1. PdPt6Cu (Fm-3m): DFT (r2SCAN) imaginary part of the dielectric constant due to interband transitions at 3 eV 9.7, imaginary part of the dielectric constant due to interband transitions at 5 eV 4.6
2. La3Ru2Sn2 (Immm): DFT (r2SCAN) imaginary part of the dielectric constant due to interband transitions at 3 eV 13, imaginary part of the dielectric constant due to interband transitions at 5 eV 6.5
3. Al3BaMg9 (C2/m): DFT (r2SCAN) imaginary part of the dielectric constant due to interband transitions at 0.5 eV 107, imaginary part of the dielectric constant due to interband transitions at 0.75 eV 88, imaginary part of the dielectric constant due to interband transitions at 1 eV 65, imaginary part of the dielectric constant due to interband transitions at 1.25 eV 51, imaginary part of the dielectric constant due to interband transitions at 1.5 eV 42, imaginary part of the dielectric constant due to interband transitions at 2 eV 21
4. Al5HfMg2 (I4/mmm): DFT (r2SCAN) imaginary part of the dielectric constant due to interband transitions at 0.5 eV 60, imaginary part of the dielectric constant due to interband transitions at 0.75 eV 43, imaginary part of the dielectric constant due to interband transitions at 1 eV 38, imaginary part of the dielectric constant due to interband transitions at 1.25 eV 45, imaginary part of the dielectric constant due to interband transitions at 1.5 eV 48, imaginary part of the dielectric constant due to interband transitions at 2 eV 36
5. YPd4 (Imma): DFT (r2SCAN) imaginary part of the dielectric constant due to interband transitions at 3 eV 14, imaginary part of the dielectric constant due to interband transitions at 5 eV 7.5
6. Pd4Sc5Si6 (Immm): DFT (r2SCAN) imaginary part of the dielectric constant due to interband transitions at 0.5 eV 33, imaginary part of the dielectric constant due to interband transitions at 0.75 eV 27, imaginary part of the dielectric constant due to interband transitions at 1 eV 23, imaginary part of the dielectric constant due to interband transitions at 1.25 eV 20, imaginary part of the dielectric constant due to interband transitions at 1.5 eV 20, imaginary part of the dielectric constant due to interband transitions at 2 eV 21
7. CeFe2Si2 (I4/mmm): DFT (r2SCAN) imaginary part of the dielectric constant due to interband transitions at 0.5 eV 54, imaginary part of the dielectric constant due to interband transitions at 0.75 eV 52, imaginary part of the dielectric constant due to interband transitions at 1 eV 40, imaginary part of the dielectric constant due to interband transitions at 1.25 eV 31, imaginary part of the dielectric constant due to interband transitions at 1.5 eV 23, imaginary part of the dielectric constant due to interband transitions at 2 eV 16
8. Ca2Ge3Pt5 (Ibam): DFT (r2SCAN) imaginary part of the dielectric constant due to interband transitions at 0.5 eV 87, imaginary part of the dielectric constant due to interband transitions at 0.75 eV 57, imaginary part of the dielectric constant due to interband transitions at 1 eV 33, imaginary part of the dielectric constant due to interband transitions at 1.25 eV 25, imaginary part of the dielectric constant due to interband transitions at 1.5 eV 20, imaginary part of the dielectric constant due to interband transitions at 2 eV 15
9. Ta4Zn3 (P6/mmm): DFT (r2SCAN) imaginary part of the dielectric constant due to interband transitions at 0.5 eV 63, imaginary part of the dielectric constant due to interband transitions at 0.75 eV 44, imaginary part of the dielectric constant due to interband transitions at 1 eV 41, imaginary part of the dielectric constant due to interband transitions at 1.25 eV 44, imaginary part of the dielectric constant due to interband transitions at 1.5 eV 31, imaginary part of the dielectric constant due to interband transitions at 2 eV 24
10. Li2AgIn8 (P4/mmm): DFT (r2SCAN) imaginary part of the dielectric constant due to interband transitions at 0.5 eV 129, imaginary part of the dielectric constant due to interband transitions at 0.75 eV 71, imaginary part of the dielectric constant due to interband transitions at 1 eV 57, imaginary part of the dielectric constant due to interband transitions at 1.25 eV 48, imaginary part of the dielectric constant due to interband transitions at 1.5 eV 36, imaginary part of the dielectric constant due to interband transitions at 2 eV 17
11. AsMgRh (P4/nmm): DFT (r2SCAN) imaginary part of the dielectric constant due to interband transitions at 0.5 eV 38, imaginary part of the dielectric constant due to interband transitions at 0.75 eV 36, imaginary part of the dielectric constant due to interband transitions at 1 eV 30, imaginary part of the dielectric constant due to interband transitions at 1.25 eV 23, imaginary part of the dielectric constant due to interband transitions at 1.5 eV 11, imaginary part of the dielectric constant due to interband transitions at 2 eV 6.2
12. MgNiIn (Fddd): DFT (r2SCAN) imaginary part of the dielectric constant due to interband transitions at 0.5 eV 94, imaginary part of the dielectric constant due to interband transitions at 0.75 eV 71, imaginary part of the dielectric constant due to interband transitions at 1 eV 42, imaginary part of the dielectric constant due to interband transitions at 1.25 eV 28, imaginary part of the dielectric constant due to interband transitions at 1.5 eV 21, imaginary part of the dielectric constant due to interband transitions at 2 eV 18